[r2SCAN] ordered Ba₀.₅Sr₁.₅CuO₃ in Pmm2, No. 25, temperature: 300 (remark: without scattering by spins): highest principal lattice thermal conductivity (LTC) at 300 K from an r2SCAN phonon BTE calculation = 6.33 W/m-K, isotopically pure average lattice thermal conductivity at 300 K (r2SCAN, BTE) = 5.10 W/m-K, lattice thermal conductivity along the a axis at 300 K from the Boltzmann transport equation with r2SCAN = 4.98 W/m-K, κ_lat,b (300 K, BTE, r2SCAN) = 6.33 W/m-K, c-axis κ_lat at 300 K from first-principles Boltzmann transport (r²SCAN) = 3.93 W/m-K